Simulation summary

formula & space group & system & method & result \\
\hline
Pd6Ba2GeAs(11-20) slab & R-3m, rhombohedral & film thickness 13.3 Å & optPBE-vdW & work function 4.06 eV \\
La4Ba2Sb3O2(101) slab & I4/mmm, tetragonal & film thickness 9.7 Å & HSE06 hybrid DFT & calculated band gap 0.00 eV \\